MACE-MPA-0 (machine-learned potential) predicts that rhombohedral Al8P7N (space group R3m) has an elastic stiffness coefficient c44 of 36.97 GPa, a ν_VRH of 0.338, a Vickers hardness predicted by an empirical model of 5.357 GPa, an isotropic aggregate VP of 7.793 km s⁻¹, a transverse acoustic velocity vT in polycrystalline form of 3.856 km s⁻¹ and a θD^el of 479.3 K.